{"formula": "Ti2CAs", "sg": "R-3m", "case": "Mn substituting for Ti, 1 in 14", "xc": "r2SCAN", "energy of substitution [eV]": 2.45}
{"formula": "cubic Sn2Ir", "sg": "Fm-3m, #225", "case": "substitutional bismuth impurity at the tin site, 1 in 16", "xc": "AM05", "remark": "doubtful: it includes the strain energy of another functional's geometry", "energy of substitution [eV]": 0.58}
{"formula": "tetragonal ordered HgSe0.5Te0.5", "sg": "P-4m2, #115", "case": "substitutional bromine impurity at the selenium site, 1 in 8", "xc": "PBEsol+D3(BJ)", "remark": "doubtful: it includes the strain energy of another functional's geometry", "energy of substitution [eV]": 0.02}
{"formula": "orthorhombic iron disilicide", "sg": "Cmce, #64", "case": "substitutional tungsten impurity at the iron site (site 2 of 2), 1 in 8", "xc": "r2SCAN+rVV10", "energy of substitution [eV]": 1.94}
{"formula": "Pd2Al", "sg": "Pnma", "case": "Fe substituting for Pd (site 2 of 2), 1 in 16", "xc": "HSE06", "energy of substitution [eV]": 1.24}
{"formula": "super-Cmcm indium antimonide", "case": "substitutional selenium impurity at the indium site (site 1 of 2), 1 in 12", "xc": "vdW-DF2", "remark": "doubtful: it includes the strain energy of another functional's geometry", "energy of substitution [eV]": -0.88}
{"formula": "ZrI2Cl", "sg": "Amm2", "case": "Te substituting for I (site 2 of 3), 1 in 16", "xc": "HSE06+D3(BJ)", "energy of substitution [eV]": 0.98}
{"formula": "γ-pentaniobium trisilicide", "case": "substitutional manganese impurity at the silicon site, 1 in 12", "xc": "HSE06", "remark": "doubtful: it includes the strain energy of another functional's geometry", "energy of substitution [eV]": 4.07}